RbSbF6 (rubidium hexafluoroantimonate) in R-3, rhombohedral was studied in DFT-r2SCAN, where its ρ_calc equals 4.14 g/cm3, its decomposition energy ΔEd (compound minus competing phases) equals -272 meV/atom and its E_coh equals 3.86 eV per atom. Within r²SCAN+rVV10, CaV2O6 (calcium metavanadate) in C2/m, monoclinic is found to have a ρ_calc of 3.64 g/cm3, a decomposition energy ΔEd (compound minus competing phases) of -14 meV/atom and an E_coh of 6.09 eV per atom. C1 Ca2 Cr2 Ge2 in I4/mmm, tetragonal was studied in r²SCAN+rVV10, where its ρ_calc equals 4.62 g/cm3, its decomposition energy ΔEd (compound minus competing phases) equals 42 meV/atom, its E_coh equals 4.38 eV per atom and its Fermi-level density of states equals 0.41 per eV per atom. Within DFT-r2SCAN, NaSnP in P63mc is found to have a ρ_calc of 3.74 g/cm3, a decomposition energy ΔEd (compound minus competing phases) of -45 meV/atom and an E_coh of 2.97 eV per atom. Within DFT-r2SCAN, Li3PdZn2 in P4/mmm (no spin) is found to have a ρ_calc of 4.48 g/cm3, an E_coh of 2.21 eV per atom and a Fermi-level density of states of 0.37 per eV per atom. Cr1 Cu2 Se4 in I-42m, tetragonal was studied in DFT-PBE, where its ρ_calc equals 4.80 g/cm3, its decomposition energy ΔEd (compound minus competing phases) equals 24 meV/atom and its E_coh equals 3.38 eV per atom. Within r²SCAN+U, C2 Cr1 O7 Rb3 in Cmmm, orthorhombic is found to have a ρ_calc of 3.77 g/cm3 and a decomposition energy ΔEd (compound minus competing phases) of 72 meV/atom. Cl9 Cr2 Rb3 in R3m, rhombohedral was studied in r²SCAN+U, where its ρ_calc equals 2.98 g/cm3 and its decomposition energy ΔEd (compound minus competing phases) equals 8 meV/atom. Ag1 Co1 F3 in R-3c, rhombohedral was studied in r²SCAN+U, where its ρ_calc equals 5.93 g/cm3 and its decomposition energy ΔEd (compound minus competing phases) equals -8 meV/atom. Within DFT-r2SCAN, Mo1 N3 Y1 in Pna21, orthorhombic is found to have a ρ_calc of 6.19 g/cm3, a decomposition energy ΔEd (compound minus competing phases) of 43 meV/atom and an E_coh of 5.90 eV per atom. Within DFT-r2SCAN, Co5 Ga3 in Pbam, orthorhombic is found to have a ρ_calc of 8.83 g/cm3, a decomposition energy ΔEd (compound minus competing phases) of 76 meV/atom, an E_coh of 4.08 eV per atom and a Fermi-level density of states of 0.65 per eV per atom. Within DFT-r2SCAN, Cr2Ir3 in P-3m1 (no spin) is found to have a ρ_calc of 17.08 g/cm3, an E_coh of 5.66 eV per atom and a Fermi-level density of states of 0.87 per eV per atom. Within DFT-r2SCAN, V2CrSi in Ama2 is found to have a ρ_calc of 6.19 g/cm3, a decomposition energy ΔEd (compound minus competing phases) of -2 meV/atom, an E_coh of 4.81 eV per atom and a Fermi-level density of states of 0.46 per eV per atom. Within DFT-r2SCAN, Co1 N2 W1 in P63/mmc, hexagonal is found to have a ρ_calc of 11.60 g/cm3, a decomposition energy ΔEd (compound minus competing phases) of 117 meV/atom, an E_coh of 5.80 eV per atom and a Fermi-level density of states of 0.03 per eV per atom. In the lab, La1 Re2 Si2 (Imma) shows a density of 10.42 g/cm³ (single crystal, X-ray density, X-ray diffraction). La1 Re2 Si2 in Imma, orthorhombic was studied in DFT-r2SCAN, where its ρ_calc equals 10.17 g/cm3, its decomposition energy ΔEd (compound minus competing phases) equals -35 meV/atom, its E_coh equals 6.19 eV per atom and its Fermi-level density of states equals 0.31 per eV per atom. Within r²SCAN+rVV10, MnNb2TeS3 in Cc is found to have a ρ_calc of 5.65 g/cm3 and an E_coh of 5.18 eV per atom. Within DFT-PBE, Ag2 O4 Si1 Zn1 in Pc, monoclinic is found to have a ρ_calc of 5.74 g/cm3, a decomposition energy ΔEd (compound minus competing phases) of 48 meV/atom and an E_coh of 4.30 eV per atom. Within DFT-r2SCAN, Ba4 Bi3 in I-43d, cubic is found to have a ρ_calc of 6.42 g/cm3, a decomposition energy ΔEd (compound minus competing phases) of 21 meV/atom, an E_coh of 3.30 eV per atom and a Fermi-level density of states of 1.06 per eV per atom. I1 Ni2 Te1 in P4mm, tetragonal was studied in DFT-r2SCAN, where its ρ_calc equals 6.49 g/cm3, its decomposition energy ΔEd (compound minus competing phases) equals 155 meV/atom, its E_coh equals 3.28 eV per atom and its Fermi-level density of states equals 0.37 per eV per atom. Measurements on BaAl2O4 (P63) find a density of 3.99 g/cm³. BaAl2O4 in Ima2 was studied in DFT-r2SCAN, where its ρ_calc equals 4.16 g/cm3 and its E_coh equals 6.26 eV per atom. Within DFT-r2SCAN, As1 N1 O1 Th2 in P3m1, trigonal is found to have a ρ_calc of 9.48 g/cm3 and an E_coh of 7.02 eV per atom. Within r²SCAN+U+rVV10, NaMnTiBr6 in P312 is found to have a ρ_calc of 4.01 g/cm3 and a decomposition energy ΔEd (compound minus competing phases) of 16 meV/atom. Within r²SCAN+U, MnSeO3 in R3c is found to have a ρ_calc of 4.73 g/cm3. Within DFT-PBE, Fe3GaTe2 (FGaT) in P63/mmc, hexagonal is found to have a ρ_calc of 6.62 g/cm3, a decomposition energy ΔEd (compound minus competing phases) of 25 meV/atom, an E_coh of 3.84 eV per atom and a Fermi-level density of states of 0.44 per eV per atom. Cs1 F6 Rb1 Sr2 in Fm-3m, cubic was studied in DFT-r2SCAN, where its ρ_calc equals 3.94 g/cm3, its decomposition energy ΔEd (compound minus competing phases) equals 49 meV/atom and its E_coh equals 4.67 eV per atom. In experiments on CdGeAs2 (I-42d), the density is 5.6 g/cm³ (chalcopyrite, pycnometric). Within r²SCAN+rVV10, chalcopyrite cadmium germanium arsenide in I-42d, tetragonal is found to have a ρ_calc of 5.58 g/cm3, a decomposition energy ΔEd (compound minus competing phases) of -15 meV/atom and an E_coh of 3.01 eV per atom. Experimentally, Rb (Im-3m) has a cohesive energy of 81 kJ/mol. Experimentally, Rb (bcc, Im-3m) has a density of 1.532 g/cm³ (293 K). face-centered cubic rubidium was studied in DFT-r2SCAN, where its ρ_calc equals 1.49 g/cm3, its decomposition energy ΔEd (compound minus competing phases) equals 2 meV/atom, its E_coh equals 0.75 eV per atom and its Fermi-level density of states equals 0.84 per eV per atom. Lu2Ir3Si5 in Ibam was studied in DFT-r2SCAN, where its ρ_calc equals 10.99 g/cm3, its decomposition energy ΔEd (compound minus competing phases) equals -18 meV/atom, its E_coh equals 6.32 eV per atom and its Fermi-level density of states equals 0.31 per eV per atom. Within DFT-r2SCAN, As2 K1 Na1 Pd1 in Cmcm, orthorhombic is found to have a ρ_calc of 4.30 g/cm3, a decomposition energy ΔEd (compound minus competing phases) of -22 meV/atom and an E_coh of 2.96 eV per atom. LaWN3 (lanthanum tungsten nitride) in Pna21, orthorhombic was studied in DFT-r2SCAN, where its ρ_calc equals 9.35 g/cm3, its decomposition energy ΔEd (compound minus competing phases) equals 6 meV/atom and its E_coh equals 6.47 eV per atom. KNaAu2S4 in P4/m was studied in DFT-r2SCAN, where its ρ_calc equals 5.22 g/cm3 and its E_coh equals 3.21 eV per atom. MnCrO4 in I41md was studied in r²SCAN+U, where its ρ_calc equals 5.05 g/cm3, its decomposition energy ΔEd (compound minus competing phases) equals 13 meV/atom and its Fermi-level density of states equals 0.11 per eV per atom.